Calculated properties

* θ-Al$_{2}$O$_{3}$, missing Al atom, charge -2, spin 1/2, on the Al site with 4 O at a mean 1.77 Å, about Cs symmetry, nucleus: Al with 4 O at 1.75 to 1.80 Å, 3.13 Å from the atom with the most spin, mean of 2 alike: r2SCAN on HSE06 geometries ²⁷Al C$_{Q}$ 5.50 MHz, net unpaired spin inside the atomic Voronoi polyhedron -0.001 electrons